With r²SCAN, we obtain for rhombohedral ZnPbO3 [R32] (R32 order with 71% unlike pairs) an energy relative to the ordered R3c structure of 32.45 meV per atom.